Calculated properties

crystal; system; functional; remark; apparent activation barrier, referenced to the gas-phase reactant [eV]
reaction Ru(cymene)(chd)* → Ru(cyclo[CH2CHCHCHCHCH])(cymene)* + H* on Ru(10-15) precovered with 5.9 CO per nm²; 1.69 nm² cell, chd: 1,3-cyclohexadiene, cymene: p-cymene; RPBE//rev-vdW-DF2; "the barrier may be too high, as the path starts above the reactants' lowest state; any barrier to entering the layer is left out"; 1.87